DFT results

Task: estimate the HSE06//r²SCAN+rVV10 result for the reaction O(surface) + F2(g) → 2 F(surface) + 1/2 O2(g) on a-TiO₂(101) (a = anatase), initially bare, with 0.9 O per nm² each replaced by 2 F (1.16 nm² cell) (remark: not checked against measurements).
Answer: mean differential reaction energy over the range from zero to this coverage -4.53 eV

Q: What does RPBE//r²SCAN+rVV10 give for the reaction N(surface) + 3/2 Cl2(g) → 3 Cl(surface) + 1/2 N2(g) on initially bare β-Si3N4(10-10), after replacing 3.0 N per nm² by 3 Cl each (1.32 nm² cell) (remark: not checked against measurements; a rebuilt layer, which a real surface needn't reach; this coverage is unstable against its neighbours, or a lower structure was missed)?
A: The mean differential reaction energy over the range from zero to this coverage is -5.79 eV.

Task: estimate the r²SCAN+rVV10 result for the reaction F(g) → F(surface) on initially bare Si0.5Ge0.5(100), with buckled dimers (p(2×2)), after adsorbing 1.6 F per nm² (1.23 nm² cell) (remark: this method missed its lab check on metals; one random arrangement of the alloy).
Answer: mean differential reaction energy over the range from zero to this coverage -5.49 eV

Task: estimate the HSE06//r²SCAN+rVV10 result for the reaction O(surface) + H2S(g) → S(surface) + H2O(g) on rearranged form of bare monoclinic HfO2(001), after replacing 2.8 O per nm² by S (1.05 nm² cell) (remark: not checked against measurements).
Answer: mean differential reaction energy over the range from zero to this coverage -0.24 eV and interval-averaged reaction energy (coverage from 0.9/nm² to the current coverage) -0.21 eV